Computed values

- reduced-density amorphous InGaZnO4 (ρ = 4.75 g cm⁻³), O atom (bonded to 1 In, 2 Ga and 1 Zn; 2.76 Å from the defect) at an O vacancy holding one H (charge -1; as H on metal; the missing O was bonded to 1 In, 1 Ga and 2 Zn; nearest metals Zn at 1.7 Å, Ga at 2.0 Å, Zn at 2.3 Å, In at 2.5 Å and Zn at 3.2 Å): DFT-r2SCAN (remark: not checked against measurements; a learned potential made the glass; it may ionize in a larger cell; metals trap two of the electrons, and in HSE06 such forms are almost never as stable as charge +1; without the cell's charged background, about 0.2 eV higher per unit of positive charge; with the core hole its sign may differ) O 1s binding energy shift in the initial-state approximation, relative to the O mean in the pristine film 0.13 eV, O 1s binding energy shift without final-state effects, relative to the same atom in the absence of the defect -0.17 eV